Calculated properties

compound & symmetry & functional & elastic modulus c11 [GPa] & elastic modulus c12 [GPa] & elastic modulus c13 [GPa] & elastic modulus c33 [GPa] & elastic modulus c44 [GPa] & elastic modulus c66 [GPa] \\
\hline
Al1 Fe4 Ti3 & P4/mmm & r²SCAN & 405 & 105 & 104 & 401 & 89.1 & 106 \\